Calculated properties

polar dissociation of an isolated ScCl3(AsH3) molecule to ScCl2(AsH3)⁺ and Cl⁻ by electron impact; B2GP-PLYP-D3(BJ)//ωB97X-D3(BJ) (remark: not checked against measurements); thermochemical threshold at 0 K 8.08 eV
gas-phase ion-pair formation e⁻ + nPrCHO → CH3CH2CH2CO⁺ + H⁻ + e⁻, parent molecule: butanal; ωB97M-V//ωB97X-D3(BJ) (remark: not checked against measurements); thermochemical threshold at 0 K 9.58 eV
Cl-atom loss on electron ionization of gaseous WH2Cl2 (products: WH2Cl⁺ + Cl + 2 e⁻); ωB97M-V//ωB97X-D3(BJ) (remark: not checked against measurements); thermochemical threshold at 0 K 12.89 eV
electron-attachment-induced NH2 loss from gas-phase Si(NH2)2 giving Si(NH2)⁻; PBE0-D3(BJ)//ωB97X-D3(BJ) (remark: not checked against measurements; a ground state's spin is unsure); thermochemical threshold at 0 K 4.03 eV